DFT results

Ta4ON (No. 119) by DFT (PBEsol) → lowest optical phonon at the zone centre (negative if imaginary) 139.7 cm⁻¹, resistivity from phonons at 300 K (in the basal plane) 21.04 μΩ cm, resistivity from phonons at 300 K (along c) 25.56 μΩ cm, electron-phonon coupling constant λ 0.499, electrons' mean free path at 300 K 5.921 nm
Ca3PN3 (No. 123), lattice parameters set to Ca3BN3 values by PET-MAD-S 1.6 (machine-learned potential) → lowest optical phonon at the zone centre (negative if imaginary) -451.6 cm⁻¹
ordered In0.25Al0.75P0.75As0.25 (No. 156), lattice parameters set to InGa3P3As values by PET-MAD-S 1.6 (machine-learned potential) → lowest optical phonon at the zone centre (negative if imaginary) 57.36 cm⁻¹
Rb2PdF3I (No. 38) by PET-MAD-S 1.6+D3(BJ) (machine-learned potential) → lowest optical phonon at the zone centre (negative if imaginary) 44.47 cm⁻¹
MgO (P3m1), on the lattice of ZnO by PET-OMat-S (machine-learned potential) → lowest optical phonon at the zone centre (negative if imaginary) 83.63 cm⁻¹
GaAl2BP4 (No. 156) by DFT (PBEsol) → lowest optical phonon at the zone centre (negative if imaginary) 72.12 cm⁻¹, mean lattice thermal conductivity at 300 K 18.86 W/(m K), lattice thermal conductivity across the c axis at 300 K 20.63 W/(m K), lattice thermal conductivity along the c axis at 300 K 15.31 W/(m K), mean lattice thermal conductivity at 300 K with a single isotope of each element 19.14 W/(m K)
SrRh2As2 (No. 139) by DFT (PBEsol) → lowest optical phonon at the zone centre (negative if imaginary) 99.34 cm⁻¹
Sr4ZnO5 (No. 79) by DFT (PBEsol) → lowest optical phonon at the zone centre (negative if imaginary) -88.27 cm⁻¹
Ge7C (No. 38), under biaxial strain of +0.8% in the (001) plane by PET-MAD-S 1.6 (machine-learned potential) → lowest optical phonon at the zone centre (negative if imaginary) 64.25 cm⁻¹
CuAlGe (F-43m) by DFT (PBEsol) → lowest optical phonon at the zone centre (negative if imaginary) 120.7 cm⁻¹
Nb3Te2 (No. 139) by rev-vdW-DF2 → lowest optical phonon at the zone centre (negative if imaginary) 50.81 cm⁻¹
Hf4AlAsN2 (No. 187) by DFT (PBEsol) → lowest optical phonon at the zone centre (negative if imaginary) 70.32 cm⁻¹, resistivity from phonons at 300 K (in the basal plane) 30.27 μΩ cm, resistivity from phonons at 300 K (along c) 42.52 μΩ cm, electron-phonon coupling constant λ 0.330, electrons' mean free path at 300 K 7.229 nm
Hf2Si (dihafnium silicide) (No. 140), ε_[110] = -2%, uniaxial by HSE06 hybrid DFT → lowest optical phonon at the zone centre (negative if imaginary) 100.0 cm⁻¹
Cd2ZnSSe2 (No. 156) by MACE-MPA-0 (machine-learned potential) → lowest optical phonon at the zone centre (negative if imaginary) 31.37 cm⁻¹
ordered Cd0.25Hg0.25Zn0.5S (No. 160) by DFT-LDA → lowest optical phonon at the zone centre (negative if imaginary) 28.10 cm⁻¹
WMoRh6 (P-6m2) by MACE-MPA-0 (machine-learned potential) → lowest optical phonon at the zone centre (negative if imaginary) 103.6 cm⁻¹